1. clean Ru(0001) vs. a-Si₃N₄ bearing 4.3 NH₂/nm² and 4.3 NH/nm², initial uptake of bis(ethylcyclopentadienyl)ruthenium after the inhibitor CF3COOH (100 Pa; a layer with a one-molecule gap in each cell wherever it stays), precursor at 10 Pa: transition-state theory on r²SCAN+rVV10 (no better than guessing on published processes) (remark: this method missed its lab check on sticking probabilities; first steps on ideal surfaces, not a film's selectivity; one patch of a glass that a learned potential made; the slab has a lower form; this approach missed its lab check on selectivity; uptake on Si3N4 may be too high) log10(R_Ru(0001)/R_Si₃N₄) for uptake at 150 °C 15.8